First-principles data

hydroxyl-covered β-Ga2O3(010) slab with 5.8 terminal and 5.8 bridging OH per nm² of surface, surface Ga atom (bonded to 5 O, and to O of the adsorbate; 1.7 Å below the adsorbate-free surface's top heavy atom) beside the adsorbed product of the step O-H* + AlMe2(OiPr) → O-AlMe(OiPr)* + CH4, coverage = 0.73/nm2 by r2SCAN ΔSCF on r2SCAN+rVV10 geometries (remark: its lab check passed, but had no case like this; its calibration, in a metal, may not carry over; the product may have lower forms) → core-level Ga 2p3/2 binding energy (from the vacuum level of the adsorbate-free surface, calibrated to one measured line) 1122.53 eV
clean GaN(10-10) slab, surface Ga atom (bonded to H and 3 N; 0.2 Å above the adsorbate-free surface's top heavy atom) beside the adsorbed product of the step H2 → H* + H* (H2 dissociates at a bond to H), coverage = 1.01/nm2 by r2SCAN ΔSCF on r2SCAN+rVV10 geometries (remark: its lab check passed, but had no case like this; its calibration, in a metal, may not carry over; the product may have lower forms) → core-level Ga 2p3/2 binding energy (from the vacuum level of the adsorbate-free surface, calibrated to one measured line) 1121.84 eV